Calculated properties

| Crystal | Case | Method | min. nonbonded d(Ir···H), Ir in adsorbate, H in surface [Å] | Largest Ir-C bond length change upon adsorption [Å] |
|---|---|---|---|---|
| (1,5-cyclooctadiene)(ethylcyclopentadienyl)iridium adsorbed on α-cristobalite SiO2(101) with 4.9 single silanols per nm² | coverage 0.61 per nm², intact | r²SCAN+rVV10 | 2.48 | 0.043 |